{"formula": "the reaction Ir(MeCp)(cod)* + O* → Ir(cod)* + cyclo[C(CH3)CH(O)CHCHCH]* on Ir(100)", "case": "cod: 1,5-cyclooctadiene", "xc": "rev-vdW-DF2", "remark": "this method puts whole depositions too far uphill", "reaction energy (each species adsorbed separately) [eV]": -3.31}
{"formula": "the reaction CH2OH* → HCHO* + H* on Si-terminated HfSi(210) (axes b < c < a)", "xc": "r²SCAN+rVV10//rev-vdW-DF2", "remark": "not checked against measurements", "reaction energy (each species adsorbed separately) [eV]": -0.76}
{"formula": "amorphous SiO2 structure of typical density obtained via bond-switching moves", "case": "reaction Si-O + H2 → Si-H + H-O of one molecule with one Si-O bond, lowest of all such bonds tested", "xc": "rev-vdW-DF2 on r²SCAN+rVV10 geometries", "remark": "the same calculation in r2SCAN+rVV10 missed its lab check on reaction energies; the glass is a bond-switching model", "reaction energy (from the free gas and the empty glass, negative if favourable) [eV]": 0.32}
{"formula": "Ni(CO)3(a) → Ni(CO)2(a) + CO(a) on the nickel (111) surface", "xc": "rev-vdW-DF2", "remark": "this method puts whole depositions too far uphill", "reaction energy (each species adsorbed separately) [eV]": -0.18}
{"formula": "CuCl(110) surface", "case": "ligand transfer Cl* + CH3COOH → CH3COO* + HCl, which hands CH3COO to a top Cu atom (originally bonded to 3 Cl), in-plane supercell area: 1.60 nm2", "xc": "ωB97M-V//r²SCAN+rVV10", "remark": "not checked against measurements; the ligand ends on another atom; the product has a lower form; the whole slab distorted, so it may not be the real surface", "reaction energy (from the separated reactants to the separated products) [eV]": 1.11}
{"formula": "reaction Ti(NH3)CpCl* → TiCpCl* + NH3* on N/Ti-terminated TiN(100)", "xc": "optB88-vdW//rev-vdW-DF2", "remark": "this method puts whole depositions too far uphill", "reaction energy (each species adsorbed separately) [eV]": -0.24}
{"formula": "dissociation step Mo(NH)(PF3)4(ad) → Mo(PF3)4(ad) + NH(ad) on β-Mo2N(001) with mixed Mo/N termination", "xc": "optB88-vdW//rev-vdW-DF2", "remark": "this method puts whole depositions too far uphill; a bond is so stretched that an adsorbate may be little more than its pieces", "reaction energy (each species adsorbed separately) [eV]": -0.29}
{"formula": "MoBr2* dissociation into MoBr* and Br* on the Si-terminated (112) surface of tetragonal MoSi2 with 12.1 preadsorbed O atoms per nm²", "case": "periodic surface cell of 1.24 square nanometres", "xc": "RPBE//rev-vdW-DF2", "remark": "this method puts whole depositions too far uphill; the surface itself rearranges; a bond is so stretched that an adsorbate may be little more than its pieces; the layer rearranges into a higher form than its reference, and a lower one may exist; the layer has a lower arrangement that the search missed; may include a further rebuilding of the surface", "reaction energy (each species adsorbed separately) [eV]": -0.77}
{"formula": "the reaction SiH4* → SiH3* + H* on Ru(10-15) precovered with 5.9 Si per nm²", "case": "1.35 nm² cell", "xc": "optB88-vdW//rev-vdW-DF2", "remark": "not checked against measurements; it may split as it lands", "reaction energy (each species adsorbed separately) [eV]": -0.98}
{"formula": "NH2/NH-terminated β-Si3N4(0001) (6.0 NH2/nm², 6.0 NH/nm²)", "case": "etch step (*N)2(*NH)Si(CH3) + HCl(g) → (*N)2(*NH)SiCl + CH4(g) (HCl replacing CH3), lateral cell size: 1.50 nm²", "xc": "HSE06-D3(BJ)//r²SCAN+rVV10", "remark": "not checked against measurements", "reaction energy (from the separated reactants to the separated products) [eV]": -1.27, "reaction energy (from the separated reactants to the adsorbed products, before desorption) [eV]": -1.42, "desorption energy of the gaseous product [eV]": 0.15}
{"formula": "phosphosilicate glass with one P to eight Si (modelled as Si32P4O74)", "case": "reaction Si-O + H2S → Si-SH + H-O of one molecule with one Si-O bond, at one 1.62 Å bond picked as typical, with the attacked Si bonded to 4 O, and the leaving O to 2 Si at an angle of 141° to the bond", "xc": "r²SCAN+rVV10", "remark": "this method missed its lab check on reaction energies; the glass is a bond-switching model; other bonds change too", "reaction energy (from the free gas and the empty glass, negative if favourable) [eV]": 1.56}
{"formula": "surface reaction CO(ad) → C(ad) + O(ad) on Rh(211) with coadsorbed carbon at 5.6 atoms/nm²", "case": "periodic surface cell of 1.07 square nanometres", "xc": "optB88-vdW//rev-vdW-DF2", "remark": "not checked against measurements; the surface itself rearranges; the layer has a lower arrangement that the search missed", "reaction energy (each species adsorbed separately) [eV]": 1.37}
{"formula": "amorphous hydrogenated silicon carbide (a-SiC:H) containing 42 at.% hydrogen (Si40C44H60 model)", "case": "reaction Si-Si + CH3OH → Si-OCH3 + H-Si of one molecule with one Si-Si bond, selected typical bond: 2.47 Å, target Si coordination: 3 C and 1 Si, leaving Si coordination: 3 C and 1 Si, angles to the bond at the leaving atom: 94°, 119°, 126°", "xc": "rev-vdW-DF2 on r²SCAN+rVV10 geometries", "remark": "the same calculation in r2SCAN+rVV10 missed its lab check on reaction energies; the glass is a bond-switching model", "reaction energy (from the free gas and the empty glass, negative if favourable) [eV]": 0.95}
{"formula": "the reaction AlF3* → AlF2* + F* on Al/Ru-terminated RuAl(110)", "xc": "rev-vdW-DF2", "remark": "this method puts whole depositions too far uphill", "reaction energy (each species adsorbed separately) [eV]": 0.40}
{"formula": "reaction Ni(tmeda)Cl2* + Si* → Ni(tmeda)Cl* + SiCl* on Ni/Si-terminated NiSi(010) (axes b < a < c)", "case": "tmeda: tetramethylethylenediamine", "xc": "optB88-vdW//rev-vdW-DF2", "remark": "this method puts whole depositions too far uphill", "reaction energy (each species adsorbed separately) [eV]": -0.76}
{"formula": "SiF2I(ads) → SiF2(ads) + I(ads) on CoSi2(110) with mixed Co/Si termination", "xc": "rev-vdW-DF2", "remark": "not checked against measurements", "reaction energy (each species adsorbed separately) [eV]": 0.07}